r2SCAN meta-GGA predicts that Na₄(O₂)₃ (I-4m2) has a net magnetization of 0.1 μB/atom.